First-principles data

- Mg substituting for Ti at the (131) twin boundary in C54 TiSi2, 1.37 solute atoms per nm², with a the shortest axis and c the longest: r2SCAN meta-GGA minimum Mg–Si separation 2.54 Å, minimum Mg–Ti separation 3.10 Å, Bader charge of the Mg solute 1.62 e, expansion normal to the boundary relative to the clean boundary 0.06 Å